Simulation summary

| compound | symmetry | case | method | remark | total magnetic moment per atom [Bohr magnetons per atom] | lab value |
|---|---|---|---|---|---|---|
| cubic Laves phase HfCo2 | - | - | DFT-PBEsol | - | 0.40 | - |
| MnFe3Ni3Co | Pmm2 | 2 + 2 superlattice | r2SCAN+rVV10 | - | 1.95 | - |
| FeZnSb2 | P-3m1, #164 | - | DFT-PBEsol | - | 0.25 | - |
| FeBr2 | - | 2D sheet | rev-vdW-DF2 | - | 1.33 | - |
| GdLaO3 | P3m1 | - | DFT-PBE | - | 1.40 | - |
| FePdNiPt | P4/mmm, #123 | 2/2 superlattice | DFT (LDA) | - | 1.09 | - |
| CoBr2 | - | 2D sheet, bilayer, parallel stacking, Br over Br | LDA (VWN) | - | 1.00 | - |
| FeCoB2 | Pmn21, #31 | - | RPBE | - | 0.28 | - |
| CsVBr3 | P63/mmc, #194 | - | DFT-PBEsol | not the ground state | 0.60 | - |
| MnCoPt3Ni3 | Pmmm, #47 | 2/2 superlattice | DFT-PBEsol | - | 1.02 | - |
| FeCoPt3PdNi2 | Pmm2, #25 | 2/2 superlattice | DFT-PBE | - | 0.99 | - |
| TiWCo4Al2 | P4/mmm, #123 | 1/1 superlattice | PW91 | - | 0.48 | - |
| MnFePtNi | P4mm, #99 | - | r2SCAN+rVV10 | - | 1.96 | - |
| NiBr2 | - | 2D sheet, 2L, θ = 180°, Br atop Br | PBE+D3(BJ) | - | 0.67 | - |
| CoI2 | - | 2D sheet, bilayer, 0° twist, I over deeper-lying I | rev-vdW-DF2 | - | 0.33 | - |
| MnSSe | P2/m, #10 | - | rev-vdW-DF2 | - | 0.90 | - |
| ZnCCo3 | Pm-3m, #221 | - | DFT-PBE | - | 0.22 | - |
| Co3Pd | Imm2, #44 | - | DFT (LDA) | - | 1.35 | - |
| VSSe | - | 2D sheet, bilayer, 180° twist, Se on top of V | PBE+D3(BJ) | - | 0.17 | - |
| Fe4PdPtNi2 | P4/mmm, #123 | 1/1 superlattice | DFT-PBEsol | - | 1.64 | - |
| ThCr2Si2-type SrCo2P2 | I4/mmm, #139 | - | TPSS | - | 0.16 | - |
| CoRhNi2Cu2 | Pmm2 | 2 + 2 superlattice | DFT-PBEsol | - | 0.58 | - |
| ordered CoGe0.5Si0.5 | Pmn21, #31 | - | DFT-PBE | - | 0.16 | - |
| Ni | - | - | revPBE | - | 0.63 | saturation moment per atom = 0.6 μB (fcc) |
| MnS2 | - | sheet, two layers, parallel, S over Mn | DFT-r2SCAN | - | 1.00 | - |
| MnFeCo2Pt2Ni2 | Pmmm, #47 | 1/1 superlattice | BLYP | - | 1.49 | - |
| CrNi3 | Pmmn | - | AM05 | not the ground state | 0.00 | - |
| CoIr | P-3m1 | 2 + 2 superlattice | DFT-PBEsol | - | 0.81 | - |
| CoNiTa4 | P4/mmm, #123 | 1/1 superlattice | DFT-PBE | - | 0.16 | - |
| MnCoSi | P63/mmc, #194 | - | DFT (LDA) | - | 0.75 | - |
| TiNbCrN3 | P-3m1, #164 | - | DFT (LDA) | - | 0.32 | - |
| Fe2NiPtB4 | Pm, #6 | 1/1 superlattice | DFT-PBE | - | 0.04 | - |